DFT results

* Ag5Mg (C2/m, no. 12): GGA-PBEsol bulk modulus 104 GPa
* Re3HfS4Te4 (R3m): BEEF-vdW mean density of states in a window of roughly ±0.4 eV centred on E_F 0.459 states/eV per atom